First-principles data

ordered W<sub>0.75</sub>Mo<sub>0.25</sub>S<sub>2</sub> (space group No. 44), +3% shear deformation between [001] and [010] by PET-OMat-S+D3(BJ) (machine-learned potential) -> strain energy 0.636 meV atom⁻¹, shear stress σ<sub>s</sub> 0.360 GPa